With DFT (r2SCAN), we obtain for CaNi₂PtO₆ (C2) a calculated minimum vertical gap between the valence and conduction bands of 0.64 eV.
Calculations on Rb₂KLuBr₆ (Pc) with hybrid DFT (HSE06) yield a calculated minimum vertical gap between the valence and conduction bands of 5.79 eV.
Calculations on Li₂PbO₃ (C2/c) with hybrid DFT (HSE06) yield a calculated minimum vertical gap between the valence and conduction bands of 2.48 eV.
Calculations on NaGeN (P6₃mc) with r2SCAN+rVV10 yield a calculated minimum vertical gap between the valence and conduction bands of 2.51 eV.
With hybrid DFT (HSE06), we obtain for SbAsO₃ (Pna2₁) a calculated minimum vertical gap between the valence and conduction bands of 3.62 eV and a calculated band gap in the presence of spin-orbit coupling of 3.60 eV.
Calculations on RbPbF₃ (Cmcm) with hybrid DFT (HSE06) yield a calculated minimum vertical gap between the valence and conduction bands of 5.19 eV.
Calculations on KInGeTe₄ (I-4) with hybrid DFT (HSE06) yield a calculated minimum vertical gap between the valence and conduction bands of 1.57 eV.
With hybrid DFT (HSE06), we obtain for Mg₆PtO₈ (Pmmm) a calculated minimum vertical gap between the valence and conduction bands of 4.31 eV.
Calculations on Tl₂CaSnTe₄ (I-42m) with hybrid DFT (HSE06) yield a calculated minimum vertical gap between the valence and conduction bands of 1.24 eV and a calculated density of 6.40 g/cm³.
Calculations on NaCuTe (P4/nmm) with hybrid DFT (HSE06) yield a calculated minimum vertical gap between the valence and conduction bands of 1.74 eV.
Calculations on Cs₄Na₂Se₃ (C2/m) with DFT (PBE) yield a calculated minimum vertical gap between the valence and conduction bands of 1.14 eV.
Calculations on Zn₇N₄I₂ (F-43m) with DFT (PBE) yield a calculated minimum vertical gap between the valence and conduction bands of 0.79 eV.